Simulation summary

Task: estimate the HSE result for LaInAl [P6_3/mmc] (remark: doubtful: it relaxed to a cell whose proportions differ from the given one's by over 8%; without LO-TO splitting).
Answer: highest-frequency Γ mode without LO–TO splitting 291 cm^-1

Q: What does r²SCAN give for Na2Li2SnO4 [C2/m] (+3% uniaxial strain along [100], other dimensions held)?
A: The lowest optical phonon frequency at Γ (imaginary shown as negative) is 150.6 cm^-1, the average high-frequency dielectric constant is 2.942 and the static refractive index n(0) averaged over directions is 1.715.